Simulation summary

Hf1 Mn1 Si2 V1 (C2/m, #12) was studied in r2SCAN, where its formation energy equals -0.45 eV per atom.
Within SevenNet-l3i5 (machine-learned potential), Ba2Mg2AsPO (Cmcm) is found to have a formation energy of -1.39 eV per atom.
Ir5 Mo1 V4 (P4/mmm, #123) was studied in r2SCAN+SOC (remark: doubtful: it includes the strain energy of another functional's geometry), where its formation energy equals -0.51 eV per atom.
Ga4TeSeS2 (Pm) was studied in LDA (remark: doubtful: it includes the strain energy of another functional's geometry), where its formation energy equals -0.54 eV per atom.
Within OFR2, As1 Ba4 Cu4 P2 Sb1 (Imm2, #44) (remark: doubtful: it includes the strain energy of another functional's geometry) is found to have a formation energy of -0.81 eV per atom.
Ni12ZnSb3 (P4/mmm) was studied in LDA (remark: doubtful: it includes the strain energy of another functional's geometry), where its formation energy equals -0.12 eV per atom.
Pd3 V4 (P6/mmm, #191) was studied in r2SCAN, where its formation energy equals 0.01 eV per atom.
Ge1 Si2 Sn1 (P2/m, #10) was studied in r2SCAN, where its formation energy equals 0.14 eV per atom.